Calculated properties

vdW-DF2 predicts that WCl6 adsorbed on bare Ir(111) (coverage 0.98 per nm², intact) (remark: at best metastable, as a reacted form is lower in r2SCAN+rVV10) has a minimum W-Ir distance between adsorbate W and surface Ir of 2.39 Å.